First-principles data

[rVV10] HfSn4S10 (C2/m): calculated electronic band gap = 0.56 eV
[DD-r²SCANH] Be1 Hg1 Mg2 Te6 Zn2 (C2), shear strain of +4.5% between the [100] and [010] directions: calculated electronic band gap = 2.24 eV
[revTPSS] YSi (P21/m): calculated electronic band gap = 0.00 eV; vs lab value: YSi (Cmcm): band gap = 0 eV (metallic, no gap)
[r²SCAN] As4 Ca5 Sr3 (C2): calculated electronic band gap = 0.00 eV
[HSE06] Sn2 Y1 Zn1 (P4/nmm), biaxial ε∥ = -1%, (001) plane: calculated electronic band gap = 0.00 eV
[DD-r²SCANH] O2 Se1 (P41212): calculated electronic band gap = 4.39 eV
[HSE06] NbCu (P4/mmm): calculated electronic band gap = 0.00 eV
[PBEsol+DMFT] As1 Ba1 Ru1 (P4/nmm), biaxial ε∥ = -1%, (001) plane: calculated electronic band gap = 0.00 eV
[LDA] B1 Ni2 (C2/m): calculated electronic band gap = 0.00 eV; vs lab value: B1 Ni2 (I4/mcm): band gap = 0 eV (metallic, no gap)
[evGW0@r²SCAN] Cd3HgTe4 (Pm): calculated electronic band gap = 1.05 eV; vs lab value: Cd0.75Hg0.25Te (alloy, F-43m): optical gap = 1.15 eV (film, electrodeposited as x = 0.72, annealed at 300 C with Hg loss, optical absorption)
[SG4] Ag1 Al4 Y1 (Immm): calculated electronic band gap = 0.00 eV
[HSE12s] Ag1 Ni7 (P4/mmm), in the unit cell of AgCu7: calculated electronic band gap = 0.00 eV